DFT results

* H$_2$O on p(2×2)-O/Ir(111), 0.25 ML O in fcc hollows, non-dissociative adsorption, θ = 0.98 nm⁻²: r2SCAN+rVV10 shortest O_ads–Ir_surf bond distance 2.23 Å, largest Δr(O–H) upon adsorption 0.010 Å